Simulation summary

At the ωB97X-D3(BJ) level, the gas-phase insertion CuI + SiF2 → Cu(SiF2I) (remark: a species has a lower, rearranged form) shows a q(Cu) (Hirshfeld, product) of 0.31 e and a q(Si) (Hirshfeld, product) of 0.21 e. According to r2SCAN with a full core hole, an O atom (neighbours Ga at 1.87 Å (which has 4 O), Ga at 1.95 Å (5 O), Ga at 2.02 Å (5 O)) in amorphous gallium-zinc oxide (5:1 Ga:Zn) (pristine, quenched model 8, 1 eV broadening, energies calibrated against the measured ZnO peak) (remark: not checked against measurements; a learned potential made the glass) has a peak absorption cross section at the oxygen K edge (1st peak out of 4) of 1.48 Mb, a X-ray absorption cross-section σ at the 2nd of 4 O K-edge peaks of 0.70 Mb, an O K-edge absorption cross section at the 3rd of 4 peaks of 0.57 Mb and an O K-edge XAS peak cross-section (peak 4 of 4) of 0.48 Mb. According to r2SCAN+rVV10//rev-vdW-DF2, the reaction AlH3Cl* → AlH2Cl* + H* on Al/Cu-terminated θ-CuAl2(101) (remark: the same calculation in rev-vdW-DF2 missed its lab check) has an activation energy (Ea) relative to the adsorbed reactant state of 0.24 eV. At the PBEsol ΔSCF on r2SCAN+rVV10 geometries level, a C atom (bonded to 3 H and O; one of 4 alike) of intact adsorbed Hf(OMe)4 on amorphous SiO2 with a surface fluorine density of 4.1 nm⁻² (surface concentration Γ = 0.69 nm⁻²) (remark: not checked against measurements; one small patch, and a learned potential made the glass; the surface is metastable, as it has a lower form; at best metastable, as a reacted form is lower) shows a shift in carbon 1s binding energy from that of C bonded to 3 H and O in vapor-phase hafnium tetramethoxide of 0.34 eV.